Simulation summary

## β-phase Ga<sub>2</sub>O<sub>3</sub> (010) facet with a hydroxyl layer of 5.8 terminally bound and 5.8 bridge-bonded OH per nm², Ga atom (in CH3Ga; bonded to C, and to 4 O of the surface) of the adsorbed product of the step O-H* + O-GaMe2* → (O)2GaMe* + CH4 (earlier: GaMe3 binds at O-H and loses Me as CH4), at a coverage of 0.73/nm²
r2SCAN on r2SCAN+rVV10 geometries results
remark: the product may have lower forms
ground-state partial charge on Ga from Bader analysis: 1.73 e
final-state partial charge on Ga from Bader analysis, including the charge of the core hole: 2.08 e
extra electrons in the adsorbate's Bader volumes with the core hole relative to the ground state (overestimate of charge transfer): 0.39

## single interstitial Ga atom in a-WO<sub>3</sub>, charge state q = +3, arithmetic mean over cells
DFT (r2SCAN) results
remark: a learned potential made the glass
Ga Bader charge, initial configuration of migration: 2.05 e
total spin moment at the initial state (IS) of the hop: 0.0 Bohr magnetons
first-neighbor distance of Ga at the starting point of the migration path: 1.83 Å
distortion energy of the amorphous matrix in the initial state of migration: 4.08 eV

## Ga_Ta in a-Ta<sub>50</sub>N<sub>32</sub>O<sub>18</sub>, mean of the per-site values
DFT (r2SCAN) results
remark: a learned potential made the glass
atoms-in-molecules (AIM) charge on Ga: 0.22 e
Ga Bader volume: 13.7 Å³
local magnetic moment of Ga: 0 Bohr magnetons
NN distance around Ga: 2.06 Å

## pristine Al(111), Ga atom (in C4H10Ga; bonded to 2 C, and to 3 Al of the surface) of reacted GaEt3 (split into C4H10Ga (on Al) and C2H5 (on Al)), at a coverage of 0.91/nm²
r2SCAN on r2SCAN+rVV10 geometries results
remark: other products may be lower
ground-state partial charge on Ga from Bader analysis: 0.24 e
final-state partial charge on Ga from Bader analysis, including the charge of the core hole: -0.06 e
extra electrons in the adsorbate's Bader volumes with the core hole relative to the ground state (overestimate of charge transfer): 1.23

## orthorhombic rhodium silicide [Pnma, no. 62], Ga<sub>i</sub> migration, lattice constants ordered as b < a < c
DFT (r2SCAN) results
QTAIM charge of Ga in the ground-state configuration: 0.51 e
local magnetic moment on Ga in the most stable configuration: 0 Bohr magnetons
ground-state relaxation volume: 16.9 Å³
d<sub>min</sub>(Ga-Si) in the lowest-energy configuration: 2.35 Å
d<sub>min</sub>(Ga-Rh) in the lowest-energy configuration: 2.40 Å

## MoP [P-6m2], interstitial Ga
DFT (r2SCAN) results
partial charge on gallium from Bader analysis: 0.16 e
magnetic moment on the Ga atom: 0 Bohr magnetons
Ω<sub>rel</sub>: 16.7 Å³
shortest gallium-phosphorus distance: 2.16 Å
shortest gallium-molybdenum distance: 2.52 Å

## hexagonal gallium(III) nitride, complex of a Be interstitial defect and Mg at the Ga position, in the q = +1 charge state
DFT (r2SCAN) results
average net Bader charge of 2 gallium atoms at a distance of 3.2 Å from the defect centre: 1.62 e
Ga Bader charge (one atom, 3.7 Å from the defect center): 1.60 e
average net Bader charge of 2 gallium atoms at a distance of 3.9 Å from the defect centre: 1.61 e
Ga Bader charge (one atom, 4.0 Å from the defect center): 1.61 e
Ga Bader charge (one atom, 4.7 Å from the defect center): 1.62 e

## zincblende gallium(III) arsenide [F-43m, no. 216], complex of a Ga-on-As antisite and Cu at the Ga position, in the q = -2 charge state
DFT (r2SCAN) results
Ga Bader charge (one atom, 1.3 Å from the defect center): 0.11 e
average net Bader charge of 3 arsenic atoms at a distance of 2.9 Å from the defect centre: -0.61 e
average net Bader charge of 3 gallium atoms at a distance of 3.1 Å from the defect centre: 0.44 e
average net Bader charge of 3 gallium atoms at a distance of 4.2 Å from the defect centre: 0.65 e
average net Bader charge of 3 gallium atoms at a distance of 4.8 Å from the defect centre: 0.65 e
average net Bader charge of 3 arsenic atoms at a distance of 5.1 Å from the defect centre: -0.67 e